Calculated properties

Within DFT (r2SCAN), Ta2NbW (space group Fm-3m) is found to have a Drude plasma energy ħΩ_p of 8.38 eV, a square root of the mean-square Fermi velocity of 6.82 ×10⁵ m/s and a ρλ of 5.02 ×10⁻¹⁶ Ω m². CuZnSb (space group F-43m) was studied in DFT (r2SCAN), where its Drude plasma energy ħΩ_p equals 5.95 eV, its square root of the mean-square Fermi velocity equals 9.95 ×10⁵ m/s and its ρλ equals 14.2 ×10⁻¹⁶ Ω m². Cu3ZnSi (space group R-3m) was studied in DFT (r2SCAN), where its Drude plasma energy ħΩ_p equals 4.65 eV, its square root of the mean-square Fermi velocity equals 6.62 ×10⁵ m/s, its ρλ equals 16.2 ×10⁻¹⁶ Ω m², its lowest Drude plasma frequency equals 4.37 eV, its highest plasma frequency ωp in any direction equals 4.79 eV and its resistivity–mean free path product along the best axis equals 15.3 ×10⁻¹⁶ Ω m². Within DFT (r2SCAN), Y5Zr (space group Amm2) is found to have a Drude plasma energy ħΩ_p of 2.62 eV, a square root of the mean-square Fermi velocity of 2.68 ×10⁵ m/s, a ρλ of 20.5 ×10⁻¹⁶ Ω m², a lowest Drude plasma frequency of 2.12 eV, a highest plasma frequency ωp in any direction of 2.94 eV and a resistivity–mean free path product along the best axis of 16.3 ×10⁻¹⁶ Ω m². Pd4Cu4Au3 (space group Immm) was studied in DFT (r2SCAN), where its Drude plasma energy ħΩ_p equals 6.09 eV, its square root of the mean-square Fermi velocity equals 8.56 ×10⁵ m/s, its ρλ equals 11.6 ×10⁻¹⁶ Ω m², its lowest Drude plasma frequency equals 5.35 eV, its highest plasma frequency ωp in any direction equals 6.92 eV and its resistivity–mean free path product along the best axis equals 8.39 ×10⁻¹⁶ Ω m². Within DFT (r2SCAN), Sc3Ni4B4C3 (space group I4/mmm) is found to have a Drude plasma energy ħΩ_p of 2.81 eV, a square root of the mean-square Fermi velocity of 3.98 ×10⁵ m/s, a ρλ of 25.6 ×10⁻¹⁶ Ω m², a lowest Drude plasma frequency of 2.44 eV, a highest plasma frequency ωp in any direction of 2.98 eV and a resistivity–mean free path product along the best axis of 22.7 ×10⁻¹⁶ Ω m². ScMgRu4Ga2 (space group P4/mmm) was studied in DFT (r2SCAN), where its Drude plasma energy ħΩ_p equals 5.17 eV, its square root of the mean-square Fermi velocity equals 3.90 ×10⁵ m/s, its ρλ equals 7.95 ×10⁻¹⁶ Ω m², its lowest Drude plasma frequency equals 5.07 eV, its highest plasma frequency ωp in any direction equals 5.21 eV and its resistivity–mean free path product along the best axis equals 7.94 ×10⁻¹⁶ Ω m². Within r2SCAN+rVV10, InCrTe4 (space group C2/m) is found to have a Drude plasma energy ħΩ_p of 2.75 eV, a square root of the mean-square Fermi velocity of 3.91 ×10⁵ m/s, a ρλ of 27.5 ×10⁻¹⁶ Ω m², a lowest Drude plasma frequency of 2.54 eV, a highest plasma frequency ωp in any direction of 2.88 eV and a resistivity–mean free path product along the best axis of 24.9 ×10⁻¹⁶ Ω m². Within DFT (r2SCAN), Zn5Al2 (space group P4/mbm) is found to have a Drude plasma energy ħΩ_p of 7.44 eV, a square root of the mean-square Fermi velocity of 10.5 ×10⁵ m/s, a ρλ of 10.3 ×10⁻¹⁶ Ω m², a lowest Drude plasma frequency of 6.26 eV, a highest plasma frequency ωp in any direction of 9.37 eV and a resistivity–mean free path product along the best axis of 7.40 ×10⁻¹⁶ Ω m². DyPdPb (space group P-62m) was studied in DFT (r2SCAN), where its Drude plasma energy ħΩ_p equals 3.05 eV, its square root of the mean-square Fermi velocity equals 5.26 ×10⁵ m/s, its ρλ equals 29.2 ×10⁻¹⁶ Ω m², its lowest Drude plasma frequency equals 1.76 eV, its highest plasma frequency ωp in any direction equals 4.66 eV and its resistivity–mean free path product along the best axis equals 13.6 ×10⁻¹⁶ Ω m². Ti4Nb3Bi (space group P4/mmm) was studied in DFT (r2SCAN), where its Drude plasma energy ħΩ_p equals 2.56 eV, its square root of the mean-square Fermi velocity equals 2.45 ×10⁵ m/s, its ρλ equals 20.7 ×10⁻¹⁶ Ω m², its lowest Drude plasma frequency equals 2.44 eV, its highest plasma frequency ωp in any direction equals 2.62 eV and its resistivity–mean free path product along the best axis equals 19.8 ×10⁻¹⁶ Ω m². Ba3PtIn3Sn2 (space group P-62m) was studied in DFT (r2SCAN), where its Drude plasma energy ħΩ_p equals 2.73 eV, its square root of the mean-square Fermi velocity equals 3.99 ×10⁵ m/s, its ρλ equals 29.0 ×10⁻¹⁶ Ω m², its lowest Drude plasma frequency equals 2.46 eV, its highest plasma frequency ωp in any direction equals 2.85 eV and its resistivity–mean free path product along the best axis equals 25.8 ×10⁻¹⁶ Ω m². YMgCo4 (space group F-43m) was studied in DFT (r2SCAN), where its Drude plasma energy ħΩ_p equals 4.10 eV, its square root of the mean-square Fermi velocity equals 2.90 ×10⁵ m/s, its ρλ equals 10.3 ×10⁻¹⁶ Ω m² and its current spin polarisation P equals 31 %. Within DFT (r2SCAN), PdAu2Ga8 (space group C2/m) is found to have a Drude plasma energy ħΩ_p of 6.67 eV, a square root of the mean-square Fermi velocity of 9.82 ×10⁵ m/s, a ρλ of 11.5 ×10⁻¹⁶ Ω m², a lowest Drude plasma frequency of 5.98 eV, a highest plasma frequency ωp in any direction of 7.05 eV and a resistivity–mean free path product along the best axis of 10.5 ×10⁻¹⁶ Ω m². B2 YRh (space group Pm-3m) was studied in DFT (r2SCAN), where its Drude plasma energy ħΩ_p equals 4.51 eV, its square root of the mean-square Fermi velocity equals 5.83 ×10⁵ m/s and its ρλ equals 15.1 ×10⁻¹⁶ Ω m². Mn2PdZn9 (space group C2/m) was studied in DFT (r2SCAN), where its Drude plasma energy ħΩ_p equals 4.56 eV, its square root of the mean-square Fermi velocity equals 5.55 ×10⁵ m/s, its ρλ equals 14.1 ×10⁻¹⁶ Ω m², its lowest Drude plasma frequency equals 3.46 eV, its highest plasma frequency ωp in any direction equals 5.51 eV and its resistivity–mean free path product along the best axis equals 9.96 ×10⁻¹⁶ Ω m². Sr2ScHfO6 (space group C2/m) was studied in DFT (r2SCAN), where its Drude plasma energy ħΩ_p equals 1.59 eV, its square root of the mean-square Fermi velocity equals 1.41 ×10⁵ m/s, its ρλ equals 29.2 ×10⁻¹⁶ Ω m², its lowest Drude plasma frequency equals 1.50 eV, its highest plasma frequency ωp in any direction equals 1.69 eV and its resistivity–mean free path product along the best axis equals 26.7 ×10⁻¹⁶ Ω m². Within DFT (r2SCAN), MgIn14Bi (space group Amm2) is found to have a Drude plasma energy ħΩ_p of 5.85 eV, a square root of the mean-square Fermi velocity of 9.50 ×10⁵ m/s, a ρλ of 14.6 ×10⁻¹⁶ Ω m², a lowest Drude plasma frequency of 5.27 eV, a highest plasma frequency ωp in any direction of 6.44 eV and a resistivity–mean free path product along the best axis of 12.2 ×10⁻¹⁶ Ω m². Y2Ir12Si7 (space group P-3) was studied in DFT (r2SCAN), where its Drude plasma energy ħΩ_p equals 1.98 eV, its square root of the mean-square Fermi velocity equals 3.02 ×10⁵ m/s, its ρλ equals 41.2 ×10⁻¹⁶ Ω m², its lowest Drude plasma frequency equals 1.67 eV, its highest plasma frequency ωp in any direction equals 2.48 eV and its resistivity–mean free path product along the best axis equals 28.2 ×10⁻¹⁶ Ω m². TaP3 (space group Imm2) was studied in DFT (r2SCAN), where its Drude plasma energy ħΩ_p equals 1.66 eV, its square root of the mean-square Fermi velocity equals 4.41 ×10⁵ m/s, its ρλ equals 85.8 ×10⁻¹⁶ Ω m², its lowest Drude plasma frequency equals 1.06 eV, its highest plasma frequency ωp in any direction equals 2.24 eV and its resistivity–mean free path product along the best axis equals 51.4 ×10⁻¹⁶ Ω m². Within r2SCAN+U, Sr2MnIrO6 (space group I4/m) is found to have a Drude plasma energy ħΩ_p of 1.31 eV, a square root of the mean-square Fermi velocity of 1.31 ×10⁵ m/s, a ρλ of 42.9 ×10⁻¹⁶ Ω m², a lowest Drude plasma frequency of 0.56 eV, a highest plasma frequency ωp in any direction of 1.55 eV and a resistivity–mean free path product along the best axis of 31.7 ×10⁻¹⁶ Ω m². KPu2SnCl8 (space group P2/m) was studied in r2SCAN+U, where its Drude plasma energy ħΩ_p equals 0.40 eV, its square root of the mean-square Fermi velocity equals 0.74 ×10⁵ m/s, its ρλ equals 244 ×10⁻¹⁶ Ω m², its lowest Drude plasma frequency equals 0.06 eV, its highest plasma frequency ωp in any direction equals 0.68 eV and its resistivity–mean free path product along the best axis equals 88.6 ×10⁻¹⁶ Ω m². Within DFT (r2SCAN), LaNi2Ir (space group R-3m) is found to have a Drude plasma energy ħΩ_p of 3.22 eV, a square root of the mean-square Fermi velocity of 4.74 ×10⁵ m/s, a ρλ of 24.2 ×10⁻¹⁶ Ω m², a lowest Drude plasma frequency of 2.29 eV, a highest plasma frequency ωp in any direction of 3.59 eV and a resistivity–mean free path product along the best axis of 19.8 ×10⁻¹⁶ Ω m². Mg3Co2Ga (space group Fd-3m) was studied in DFT (r2SCAN), where its Drude plasma energy ħΩ_p equals 1.76 eV, its square root of the mean-square Fermi velocity equals 2.16 ×10⁵ m/s, its ρλ equals 40.8 ×10⁻¹⁶ Ω m² and its current spin polarisation P equals 68 %. Within DFT (r2SCAN), Sc3AgIn2 (space group P4/mmm) is found to have a Drude plasma energy ħΩ_p of 2.86 eV, a square root of the mean-square Fermi velocity of 3.69 ×10⁵ m/s, a ρλ of 24.7 ×10⁻¹⁶ Ω m², a lowest Drude plasma frequency of 2.07 eV, a highest plasma frequency ωp in any direction of 3.18 eV and a resistivity–mean free path product along the best axis of 20.5 ×10⁻¹⁶ Ω m². Within r2SCAN+U, NiPtRhO6 (space group P-31c) is found to have a Drude plasma energy ħΩ_p of 1.28 eV, a square root of the mean-square Fermi velocity of 1.46 ×10⁵ m/s, a ρλ of 47.0 ×10⁻¹⁶ Ω m², a lowest Drude plasma frequency of 1.27 eV, a highest plasma frequency ωp in any direction of 1.31 eV and a resistivity–mean free path product along the best axis of 43.8 ×10⁻¹⁶ Ω m². BaMg9Ga2 (space group I41/amd) was studied in DFT (r2SCAN), where its Drude plasma energy ħΩ_p equals 2.97 eV, its square root of the mean-square Fermi velocity equals 4.30 ×10⁵ m/s, its ρλ equals 26.2 ×10⁻¹⁶ Ω m², its lowest Drude plasma frequency equals 2.66 eV, its highest plasma frequency ωp in any direction equals 3.51 eV and its resistivity–mean free path product along the best axis equals 20.2 ×10⁻¹⁶ Ω m². Ni4Zn5Ga (space group C2/m) was studied in DFT (r2SCAN), where its Drude plasma energy ħΩ_p equals 5.08 eV, its square root of the mean-square Fermi velocity equals 5.60 ×10⁵ m/s, its ρλ equals 11.5 ×10⁻¹⁶ Ω m², its lowest Drude plasma frequency equals 4.53 eV, its highest plasma frequency ωp in any direction equals 5.37 eV and its resistivity–mean free path product along the best axis equals 9.57 ×10⁻¹⁶ Ω m². Within DFT (r2SCAN), Sc2C (space group Fd-3m) is found to have a Drude plasma energy ħΩ_p of 1.24 eV, a square root of the mean-square Fermi velocity of 1.42 ×10⁵ m/s and a ρλ of 48.6 ×10⁻¹⁶ Ω m². La2EuRhPt2Pb3 (space group Amm2) was studied in DFT (r2SCAN), where its Drude plasma energy ħΩ_p equals 2.48 eV, its square root of the mean-square Fermi velocity equals 2.99 ×10⁵ m/s, its ρλ equals 26.1 ×10⁻¹⁶ Ω m², its lowest Drude plasma frequency equals 1.90 eV, its highest plasma frequency ωp in any direction equals 3.34 eV and its resistivity–mean free path product along the best axis equals 14.8 ×10⁻¹⁶ Ω m². Within DFT (r2SCAN), Ti3MnRu2Al3 (space group P-62m) is found to have a Drude plasma energy ħΩ_p of 2.43 eV, a square root of the mean-square Fermi velocity of 2.76 ×10⁵ m/s, a ρλ of 24.4 ×10⁻¹⁶ Ω m², a lowest Drude plasma frequency of 2.00 eV, a highest plasma frequency ωp in any direction of 3.11 eV and a resistivity–mean free path product along the best axis of 16.8 ×10⁻¹⁶ Ω m². Within DFT (r2SCAN), RuSn2 (space group I4/mcm) is found to have a Drude plasma energy ħΩ_p of 5.39 eV, a square root of the mean-square Fermi velocity of 6.45 ×10⁵ m/s, a ρλ of 11.4 ×10⁻¹⁶ Ω m², a lowest Drude plasma frequency of 4.65 eV, a highest plasma frequency ωp in any direction of 5.73 eV and a resistivity–mean free path product along the best axis of 10.5 ×10⁻¹⁶ Ω m².